{"compound": "η-Sn4Au", "space_group": "Ccce", "method": "PET-OMat-S (machine-learned potential)", "wavenumber of the lowest-lying optical phonon at the Brillouin zone centre (negative if imaginary) [1/cm]": 32.34}
{"compound": "trigonal hafnium molybdate", "space_group": "P-3m1", "method": "vdW-DF", "remark": "doubtful: it relaxed to a cell whose proportions differ from the given one's by over 8%", "wavenumber of the lowest-lying optical phonon at the Brillouin zone centre (negative if imaginary) [1/cm]": -29.25}
{"compound": "tetragonal ordered Mg0.2Zn0.8Te", "space_group": "I-4m2", "method": "DFT (r2SCAN)", "wavenumber of the lowest-lying optical phonon at the Brillouin zone centre (negative if imaginary) [1/cm]": 38.58, "average lattice thermal conductivity at 300 K [W m⁻¹ K⁻¹]": 12.67, "κph(300 K) perpendicular to the c axis [W m⁻¹ K⁻¹]": 14.48, "orientation-averaged phonon thermal conductivity at 300 K for isotopically pure material [W m⁻¹ K⁻¹]": 13.10}
{"compound": "orthorhombic WNbAsP", "space_group": "Imm2", "method": "DFT (PBEsol)", "wavenumber of the lowest-lying optical phonon at the Brillouin zone centre (negative if imaginary) [1/cm]": 153.9, "λe-ph": 0.308, "electron MFP at 300 K [nm]": 8.265}
{"compound": "monoclinic strontium calcium lead telluride (Sr2CaPbTe4)", "space_group": "P2/m", "system": "+0.5% uniaxial strain along [001]", "method": "MACE-MPA-0 (machine-learned potential)", "wavenumber of the lowest-lying optical phonon at the Brillouin zone centre (negative if imaginary) [1/cm]": 42.61}
{"compound": "Ti2InP", "space_group": "P63/mmc", "method": "DFT (PBEsol)", "wavenumber of the lowest-lying optical phonon at the Brillouin zone centre (negative if imaginary) [1/cm]": 67.22}
{"compound": "trigonal indium gold antimonide (InAuSb2)", "space_group": "P3m1", "method": "DFT (PBEsol)", "wavenumber of the lowest-lying optical phonon at the Brillouin zone centre (negative if imaginary) [1/cm]": 25.79}
{"compound": "tetragonal magnesium germanium nitride", "space_group": "I-42d", "system": "at 3 GPa", "method": "DFT (r2SCAN)", "wavenumber of the lowest-lying optical phonon at the Brillouin zone centre (negative if imaginary) [1/cm]": 260.3, "average lattice thermal conductivity at 300 K [W m⁻¹ K⁻¹]": 71.44, "κph(300 K) perpendicular to the c axis [W m⁻¹ K⁻¹]": 70.14, "κL along the c axis at 300 K [W m⁻¹ K⁻¹]": 74.03, "orientation-averaged phonon thermal conductivity at 300 K for isotopically pure material [W m⁻¹ K⁻¹]": 80.34}
{"compound": "tetragonal Cu2CaSiSe4", "space_group": "I-42m", "system": "on the lattice of CaCu2SiS4", "method": "hybrid DFT (HSE06)", "wavenumber of the lowest-lying optical phonon at the Brillouin zone centre (negative if imaginary) [1/cm]": -48.50}
{"compound": "tetragonal intermetallic Pd2AuZn3", "space_group": "P4/mmm", "method": "DFT (PBEsol)", "wavenumber of the lowest-lying optical phonon at the Brillouin zone centre (negative if imaginary) [1/cm]": 61.74}
{"compound": "tetragonal intermetallic FePt2Ni", "space_group": "P4/mmm", "method": "DFT (PBEsol)", "wavenumber of the lowest-lying optical phonon at the Brillouin zone centre (negative if imaginary) [1/cm]": 103.3}
{"compound": "Nb2AgC", "space_group": "R-3m", "method": "DFT-LDA", "wavenumber of the lowest-lying optical phonon at the Brillouin zone centre (negative if imaginary) [1/cm]": 78.71}